Task: estimate the r²SCAN result for Pd₂ZnIn (P4/mmm, #123).
Answer: width of hyperbolic range 0.00 eV and mean interband ε2 from 800 to 2500 nm 14